First-principles data

aqueous oxidation of the Ge-Ge bond of Ge(OGeH3)3-GeH3 (a cluster model of germanium under its native oxide) by HO2⁻, 3 additional explicit water molecules, 1 M etchant, stepwise oxidation by ωB97M-V/C-PCM//B3LYP-D4 (remark: this method missed its lab check; the change with temperature is unreliable; probably too high, as this functional overestimates saddles with a long O-O bond; ωB97M-V's barriers for Ge and SiGe are far above those from measured etch rates) => log10(k_Eyring/s⁻¹) per bond at 80 °C with 1 mol/L etchant 1.5